Compound, Space group, Case, Functional, Remark, Computed smallest direct gap [eV]
GePbN2O, Cm, -, HSE06 hybrid DFT, -, 2.088
Ge3SeTe2, P3m1, +1.2% biaxial strain in the (0001) plane, TASK, -, 0.977
LiVCoAl, "F4̄3m, No. 216", biaxially strained by +2.4% in the (001) plane, vdW-DF-cx, -, 0.777
Ga₇NP₆, "R3m, No. 160", -, r2SCAN meta-GGA, doubtful: the gap is so narrow that the bands may be crossed or inverted, 0.038